At the revPBE level, the (10-10) surface of Ti3CN2 (P-3m1) (5.2 Å film) shows a density of states N(E) averaged over approximately E<sub>F</sub> ± 0.2 eV of 0.471 states/eV per atom.
At the GGA-PBEsol level, the monoclinic Hf<sub>2</sub>W<sub>2</sub>N<sub>5</sub> (010) surface (C2/m) (8.5 Å thick) shows a density of states N(E) averaged over approximately E<sub>F</sub> ± 0.2 eV of 0.258 states/eV per atom.